{"compound": "MgHg₃S₂Se₂", "space_group": "R3m", "method": "HSE06", "cell volume per atom [Å3/atom]": 22}
{"compound": "Ir₆Zn₃Al₂Ga", "space_group": "Immm", "system": "sheared by +2.4% between the [001] and [010] axes", "method": "GGA-PBEsol", "remark": "without LO-TO splitting", "highest optical phonon frequency at Γ [cm-1]": 344}
{"compound": "ordered CdTe₀.₇₅S₀.₂₅", "space_group": "P4̄3m", "method": "B3PW91", "theoretical Eg [eV]": 1.7}
{"compound": "ordered Sn₀.₃Si₀.₇", "space_group": "R3m", "method": "MACE-MPA-0 (machine-learned potential)", "VRH shear modulus G [GPa]": 28.68, "E_VRH [GPa]": 76.20, "C11 [GPa]": 114.3, "C12 [GPa]": 53.97, "C13 [GPa]": 49.36, "C33 [GPa]": 132.6}
{"compound": "NaK₂Cl₃", "space_group": "I4/mmm", "method": "HSE06", "theoretical lowest direct band-gap energy E_dir [eV]": 6.309}
{"compound": "infinite-layer LaNiO₂", "system": "biaxial ε∥ = -0.8%, (001) plane", "method": "HSEsol", "remark": "doubtful", "lowest ω_opt(Γ) (< 0 if imaginary) [cm-1]": -192.6}
{"compound": "SrC2N2Se2", "space_group": "C2/c", "system": "on the lattice of CaC2N2Se2", "method": "DD-RSH-CAM", "theoretical lowest direct band-gap energy E_dir [eV]": 5.461}
{"compound": "InTe", "space_group": "Fm3̄m", "system": "uniaxial strain ε = -1% along [111]", "method": "N12", "remark": "without LO-TO splitting", "highest optical phonon frequency at Γ [cm-1]": 74}
{"compound": "NaTl₃Br₄", "space_group": "Cmmm", "system": "uniaxial strain ε = +3% along [010]", "method": "GGA-PBEsol", "remark": "without LO-TO splitting", "highest optical phonon frequency at Γ [cm-1]": 118}
{"compound": "RbNaLi₂S₂", "space_group": "P4mm", "method": "GGA-PBEsol", "remark": "without LO-TO splitting", "highest optical phonon frequency at Γ [cm-1]": 436}
{"compound": "Y2Se2Te", "space_group": "Immm", "method": "r²SCAN", "remark": "without LO-TO splitting", "highest optical phonon frequency at Γ [cm-1]": 197}
{"compound": "Cu₄TiTe₄", "space_group": "I4̄2m", "system": "uniaxial strain ∥ [110]: +1.5%, transverse dimensions constant", "method": "GGA-PBEsol", "remark": "without LO-TO splitting", "highest optical phonon frequency at Γ [cm-1]": 279}
{"compound": "TiRh2Pd", "space_group": "P4/mmm", "method": "r²SCAN-L", "heat of formation [eV atom⁻¹]": -0.6}
{"compound": "Sc₃AlO", "space_group": "Cmmm", "method": "optB86b-vdW", "cell volume per atom [Å3/atom]": 17}
{"compound": "VMo", "space_group": "Pm-3m", "system": "1 + 1 superlattice", "method": "GGA-PBEsol", "incompressibility [GPa]": 244}
{"compound": "Cd₂Zn₃Se₄Te", "space_group": "Imm2", "method": "PET-MAD-S 1.6+D3(BJ) (machine-learned potential)", "heat of formation [eV atom⁻¹]": -0.7}